First-principles data

Task: estimate the vdW-DF-cx result for CeNiC2 (Amm2).
Answer: net spin moment 0.00 μ_B/atom

Q: What does r2SCAN+D3 give for hexagonal sodium antimonide (P63/mmc)?
A: The unit-cell edge length a is 5.274 Å and the c-axis lattice parameter is 9.370 Å.
In experiments on it, a = 5.355, c = 9.496 Å (Na3As type).